Calculated properties

Q: What does DFT-r2SCAN give for a neutral barium monovacancy in monoclinic Ba7Ir6O19 (space group C2/m) (site 4i at 0.07 0 0.66, Ba-rich)?
A: The formation energy is 6.39 eV.

Q: What does DFT-r2SCAN give for a neutral copper monovacancy in orthorhombic LuCuO3 (space group Pnma) (Cu-rich)?
A: The formation energy is 4.16 eV.